Calculated properties

Q: What does r2SCAN+D3(BJ) give for triclinic Br2 I1 In1 K1 (P1)?
A: The energy of mixing from KInI3 and KInBr3 in the R3 structure is 2.650 meV/atom.